1. LiAg₃Ir₂O₆ (No. 12), -3% uniaxial strain along [010]: PBE longest distance from Ag to its first shell of neighbours 2.137 Å, mean transverse strain 0.840 %
2. Ni₃Ag₂CuSn₂ (No. 25), +1% biaxial strain in the (001) plane: r2SCAN longest distance from Ag to its first shell of neighbours 3.112 Å, strain normal to the (001) plane -1.701 %
3. AgBiO₂ (No. 26), +2% biaxial strain in the (001) plane: PBE longest distance from Ag to its first shell of neighbours 2.622 Å
4. Au₃Ag₂Sn (No. 12), -1.5% biaxial strain in the (001) plane: r2SCAN longest distance from Ag to its first shell of neighbours 3.567 Å, strain normal to the (001) plane 1.672 %
5. Ag₆ZnSn (No. 25), at 10 GPa: r2SCAN longest distance from Ag to its first shell of neighbours 2.956 Å, change in volume -7.951 %
6. Na₄AgAlSn₂ (No. 12), +2% uniaxial strain along [001]: PBEsol longest distance from Ag to its first shell of neighbours 2.832 Å, mean transverse strain -0.475 %
7. W₄Ag₃ (No. 42), -1.5% uniaxial strain along [001]: r2SCAN longest distance from Ag to its first shell of neighbours 3.238 Å, mean transverse strain 0.352 %